{"formula": "gas-phase dissociative ionization e⁻ + SeCl(NEtMe) → SeCl⁺ + NEtMe + 2 e⁻", "xc": "PBE0-D3(BJ)//ωB97X-D3(BJ)", "remark": "not checked against measurements", "Eth (thermochemical, 0 K) [eV]": 11.54}
{"formula": "gas-phase DI process e⁻ + MoO(NH2) → 2e⁻ + MoO⁺ + NH2", "xc": "ωB97M-V//ωB97X-D3(BJ)", "remark": "not checked against measurements; a ground state's spin is unsure", "Eth (thermochemical, 0 K) [eV]": 11.55}
{"formula": "the gas-phase dissociative ionization e⁻ + RhOBr2 → RhBr2 + O⁺ + 2 e⁻", "xc": "ωB97M-V//ωB97X-D3(BJ)", "remark": "not checked against measurements", "Eth (thermochemical, 0 K) [eV]": 17.01}
{"formula": "the gas-phase dissociative ionization e⁻ + SiF2BrI → SiFBrI⁺ + F + 2 e⁻", "xc": "r2SCAN-D4//ωB97X-D3(BJ)", "remark": "not checked against measurements", "Eth (thermochemical, 0 K) [eV]": 14.20}
{"formula": "Al(OSiH3)⁺ + H + 2e⁻ channel in electron ionization of gaseous AlH(OSiH3)", "xc": "PBE0-D3(BJ)//ωB97X-D3(BJ)", "remark": "not checked against measurements", "Eth (thermochemical, 0 K) [eV]": 10.29}
{"formula": "gas-phase dissociative electron attachment e⁻ + TaCpCl4 → TaCl4 + Cp⁻", "xc": "ωB97M-V//ωB97X-D3(BJ)", "remark": "not checked against measurements", "Eth (thermochemical, 0 K) [eV]": 1.09}
{"formula": "gas-phase ion-pair formation e⁻ + MoCp(CO)(NO) → MoCp(NO)⁻ + CO⁺ + e⁻", "xc": "r2SCAN-D4//ωB97X-D3(BJ)", "remark": "not checked against measurements; the double hybrid and the other functionals disagree", "Eth (thermochemical, 0 K) [eV]": 14.83}
{"formula": "dissociative attachment process e + TiH2 → H + TiH⁻ in the gas phase", "xc": "PBE0-D3(BJ)//ωB97X-D3(BJ)", "remark": "not checked against measurements", "Eth (thermochemical, 0 K) [eV]": 1.98}
{"formula": "electron-induced dipolar dissociation of gaseous HNiPr2 into H⁻ and rearranged (CH3)2CHNHCH(CH2)CH3⁺", "case": "parent molecule: diisopropylamine", "xc": "CCSD(T)//ωB97X-D3(BJ)", "remark": "not checked against measurements", "Eth (thermochemical, 0 K) [eV]": 7.94}
{"formula": "dissociative attachment of an electron to an isolated Al(SiH3) molecule yielding SiH3⁻ and atomic Al", "xc": "r2SCAN-D4//ωB97X-D3(BJ)", "remark": "not checked against measurements", "Eth (thermochemical, 0 K) [eV]": 0.94}
{"formula": "gas-phase dissociative ionization e⁻ + MoOCl(OMe) → MoOCl⁺ + OCH3 + 2 e⁻", "xc": "ωB97M-V//ωB97X-D3(BJ)", "remark": "not checked against measurements", "Eth (thermochemical, 0 K) [eV]": 12.32}
{"formula": "dissociative electron attachment to gas-phase RuI(CO)2 yielding I⁻ and Ru(CO)2", "xc": "B2GP-PLYP-D3(BJ)//ωB97X-D3(BJ)", "remark": "not checked against measurements", "Eth (thermochemical, 0 K) [eV]": -0.24}
{"formula": "gas-phase dissociative electron attachment e⁻ + AlMe(NH2) → Al(NH2) + CH3⁻", "xc": "r2SCAN-D4//ωB97X-D3(BJ)", "remark": "not checked against measurements", "Eth (thermochemical, 0 K) [eV]": 1.91}
{"formula": "electron-induced heterolytic cleavage AsOCl3 → AsOCl2⁺ + Cl⁻ in the gas phase", "xc": "PBE0-D3(BJ)//ωB97X-D3(BJ)", "remark": "not checked against measurements", "Eth (thermochemical, 0 K) [eV]": 8.93}
{"formula": "gas-phase dissociative ionization e⁻ + Ge(OEt) → Ge + OEt⁺ (rearranged) + 2 e⁻", "xc": "CCSD(T)//ωB97X-D3(BJ)", "remark": "not checked against measurements; an atom's spin-orbit lowering may be too small", "Eth (thermochemical, 0 K) [eV]": 10.03}
{"formula": "gas-phase dissociative ionization e⁻ + SiH3(OMe) → SiH3⁺ + OCH3 + 2 e⁻", "xc": "ωB97M-V//ωB97X-D3(BJ)", "remark": "not checked against measurements", "Eth (thermochemical, 0 K) [eV]": 12.66}
{"formula": "the gas-phase ion-pair formation e⁻ + n-C3F7OCH3 → C2F5⁻ + CH3OCF2⁺ + e⁻", "case": "parent molecule: heptafluoropropyl methyl ether", "xc": "PBE0-D3(BJ)//ωB97X-D3(BJ)", "remark": "not checked against measurements", "Eth (thermochemical, 0 K) [eV]": 9.27}
{"formula": "gas-phase dissociative ionization e⁻ + HfCpCl → HfCp⁺ + Cl + 2 e⁻", "xc": "r2SCAN-D4//ωB97X-D3(BJ)", "remark": "not checked against measurements; a ground state's spin is unsure", "Eth (thermochemical, 0 K) [eV]": 11.48}
{"formula": "the gas-phase dissociative ionization e⁻ + InCl2(StBu) → InCl2⁺ + StBu + 2 e⁻", "xc": "PBE0-D3(BJ)//ωB97X-D3(BJ)", "remark": "not checked against measurements", "Eth (thermochemical, 0 K) [eV]": 10.99}
{"formula": "gas-phase dissociative ionization e⁻ + IrCp(NH3) → IrCp⁺ + NH3 + 2 e⁻", "xc": "r2SCAN-D4//ωB97X-D3(BJ)", "remark": "not checked against measurements", "Eth (thermochemical, 0 K) [eV]": 8.20}
{"formula": "dissociative electron attachment to gas-phase TaFCl3 yielding F⁻ and TaCl3", "xc": "r2SCAN-D4//ωB97X-D3(BJ)", "remark": "not checked against measurements; a ground state's spin is unsure", "Eth (thermochemical, 0 K) [eV]": 2.68}
{"formula": "the gas-phase ion-pair formation e⁻ + Ta(O)H(OiPr)2 → TaH(OiPr)2⁺ + O⁻ + e⁻", "xc": "B2GP-PLYP-D3(BJ)//ωB97X-D3(BJ)", "remark": "not checked against measurements", "Eth (thermochemical, 0 K) [eV]": 13.00}
{"formula": "the gas-phase dissociative electron attachment e⁻ + WOS → WO⁻ + S", "xc": "r2SCAN-D4//ωB97X-D3(BJ)", "remark": "not checked against measurements; a ground state's spin is unsure", "Eth (thermochemical, 0 K) [eV]": 4.24}
{"formula": "gas-phase dissociative electron attachment e⁻ + SnEt2Cl2 → SnEtCl2⁻ + C2H5", "xc": "PBE0-D3(BJ)//ωB97X-D3(BJ)", "remark": "not checked against measurements", "Eth (thermochemical, 0 K) [eV]": -0.38}